DFT results

Q: What does r2SCAN give for the titanium vanadium carbide TiVC (Pnma)?
A: The shear modulus of elasticity is 110 GPa, the tensile modulus is 277 GPa, the transverse contraction ratio is 0.25, the ρ is 5.15 g/cm^3, the bulk modulus is 187 GPa and the A^U is 1.7.

Task: estimate the r2SCAN result for intermetallic Mg6Zn5Al (Cmmm).
Answer: interband contribution to ε_2 at 0.5 eV 108, interband contribution to ε_2 at 0.75 eV 89, interband contribution to ε_2 at 1 eV 59, interband contribution to ε_2 at 1.25 eV 28, interband contribution to ε_2 at 1.5 eV 14 and interband contribution to ε_2 at 2 eV 15

Task: estimate the r2SCAN result for intermetallic Sr2Au7Zn12 (P-6).
Answer: 5d-projected electron count per Au site in the occupied bands 9.8, Au 5d-band center vs. E_F (occupied states) -5.07 eV, 3d-projected electron count per Zn site in the occupied bands 10 and Zn 3d-band center vs. E_F (occupied states) -7.60 eV

Q: What does r2SCAN give for Ge1 P1 Rh2 (Pmc21)?
A: The formation energy per atom is -0.7 eV per atom.

Q: What does r2SCAN give for Sr3CaRu2O9 (P21/c)?
A: The density-of-states mass of conduction electrons is 5.1 m_0, the effective density of states in the conduction band at room temperature is 2.9e+20 per cm³, the energy offset of the next same-spin conduction band is 0.00 eV, the m_h* is 5.1 m_0, the density of states effective mass of holes is 7.2 m_0 and the valence band effective density of states N_v at room temperature is 4.9e+20 per cm³.

Q: What does r2SCAN give for C1 P1 Sc4 Se2 (P2/m)?
A: The shear modulus of elasticity is 75.0 GPa, the tensile modulus is 182 GPa, the transverse contraction ratio is 0.21, the ρ is 4.39 g/cm^3, the bulk modulus is 106 GPa and the A^U is 0.12.

Q: What does r2SCAN give for the calcium copper silicide Ca2Cu3Si (P63/mmc)?
A: The unscreened Drude plasma energy is 3.61 eV, the lowest bulk plasmon energy is 12.67 eV, the plasmonic figure of merit −ε′/ε″ at 633 nm is 0.14, the solar-weighted absorptance of an optically thick sample is 43 %, the fraction of daylight transmitted by a 10-nm-thick film is 27 % and the width of the energy range where the principal components of Re ε differ in sign is 0.00 eV.

Q: What does r2SCAN give for intermetallic BaSrIn (I4mm)?
A: The unscreened Drude plasma energy is 3.20 eV, the minimum unscreened ħω_p over polarizations is 2.52 eV, the lowest bulk plasmon energy is 8.65 eV, the plasmonic figure of merit −ε′/ε″ at 633 nm is 0.66, the solar-weighted absorptance of an optically thick sample is 42 % and the fraction of daylight transmitted by a 10-nm-thick film is 48 %.

Q: What does r2SCAN+U give for B4 Co1 F3 K1 O6 (P21/c)?
A: The energy separation between the spin-up and spin-down valence band maxima is 0.24 eV and the CBM offset between the two spin channels is 2.06 eV.

Task: estimate the r2SCAN result for KAg2 (P63/mmc).
Answer: electric field gradient V_zz at K -0.74 ×10²¹ V/m², K quadrupolar asymmetry parameter η_Q 0.00, K NQCC (absolute value) 1.08 MHz and K NQR frequency ν_NQR (highest line) 0.542 MHz

Q: What does r2SCAN give for the cesium rubidium potassium fluoride Cs4RbK3F8 (R-3m)?
A: The 5p-projected electron count per Cs site in the occupied bands is 5.9, the VBM-referenced center of mass of the occupied Cs 5p partial DOS is -5.38 eV, the 4p-projected electron count per Rb site in the occupied bands is 6.0, the VBM-referenced center of mass of the occupied Rb 4p partial DOS is -7.37 eV, the 3p-projected electron count per K site in the occupied bands is 6.0 and the VBM-referenced center of mass of the occupied K 3p partial DOS is -10.13 eV.

Q: What does r2SCAN+rVV10 give for C10H7F3N2O2 (P21)?
A: The effective hole mass parallel to a is 2.5 m_0 and the hole effective mass along b is 4.4 m_0.

Task: estimate the r2SCAN+rVV10 result for the barium nitride Ba3N2 (P-3m1).
Answer: (ρλ)_max (worst transport axis) 337 ×10⁻¹⁶ Ω m² and spin polarisation of the current -52 %

Task: estimate the r2SCAN result for intermetallic MgPt (P4/mmm).
Answer: g(E_F) 0.20 per eV per atom

Q: What does r2SCAN give for the lanthanum gold silicide La5Au2Si2 (Cmce)?
A: The unscreened Drude plasma energy is 1.99 eV, the minimum unscreened ħω_p over polarizations is 1.75 eV, the lowest bulk plasmon energy is 12.07 eV, the plasmonic figure of merit −ε′/ε″ at 633 nm is 0.26, the solar-weighted absorptance of an optically thick sample is 44 % and the fraction of daylight transmitted by a 10-nm-thick film is 35 %.

Q: What does r2SCAN give for intermetallic BaSr2Ag2 (P4/mbm)?
A: The reflectance at a wavelength of 450 nm is 58 %, the reflectance at a wavelength of 550 nm is 63 %, the reflectance at a wavelength of 633 nm is 60 % and the reflectance at a wavelength of 650 nm is 59 %.

Task: estimate the r2SCAN result for B1 Hf3 N2 (Immm) (remark: metallic, and in good metals electrons carry most of the heat).
Answer: bulk modulus divided by modulus of rigidity 1.33, longitudinal wave speed c_L 6.12 km/s, speed of sound (transverse waves) 3.75 km/s, mean sound velocity v_m 4.14 km/s, θ_D 533 K and minimum lattice thermal conductivity κ_min 1.4 W/(m·K)

Q: What does r2SCAN give for F6 Pb1 Si1 (R-3m)?
A: The ΔE_hull is 0.0 meV atom⁻¹, the cohesive energy is 4.75 eV per atom, the ρ is 6.01 g/cm^3 and the SOC-corrected formation energy is -3.102 eV per atom.

Task: estimate the r2SCAN+U result for wolframite-type MnReO4 (P2/c).
Answer: Re NQCC (absolute value) 363 MHz and Re NQR frequency ν_NQR (highest line) 100 MHz

Q: What does r2SCAN give for intermetallic Sr2Mg3Ga2 (C2/m)?
A: The nearest-neighbour bond length d(Mg–Ga) is 2.74 Å and the nearest-neighbour bond length d(Sr–Ga) is 3.29 Å.

Q: What does r2SCAN give for intermetallic Ba2Mg5Ag4 (Fmmm)?
A: The 5p-projected electron count per Ba site in the occupied bands is 6.0, the Ba 5p-band center vs. E_F (occupied states) is -14.16 eV, the 4d-projected electron count per Ag site in the occupied bands is 9.9 and the Ag 4d-band center vs. E_F (occupied states) is -5.15 eV.

Task: estimate the r2SCAN result for Tb3O2(SeO3)2Cl (Pnma).
Answer: mean Bader basin volume V_Bader of Tb 13.7 Å^3, mean Bader basin volume V_Bader of Se 17.6 Å^3, mean Bader basin volume V_Bader of Cl 28.4 Å^3 and mean Bader basin volume V_Bader of O 13.6 Å^3

Task: estimate the r2SCAN result for intermetallic LaPtZnAl2 (P4/nmm).
Answer: La 5d PDOS at E_F (states/eV/La atom) 0.89, La 4f PDOS at E_F (states/eV/La atom) 0.095, Pt 5d PDOS at E_F (states/eV/Pt atom) 0.26, Zn 3d PDOS at E_F (states/eV/Zn atom) 0.010 and Al 3p PDOS at E_F (states/eV/Al atom) 0.51

Q: What does r2SCAN give for HfZrPd2Cu2In2 (P-4m2)?
A: The real part of the relative permittivity at 633 nm is -0.94 and the absorptive part ε_2 of the complex permittivity for 633 nm light is 14.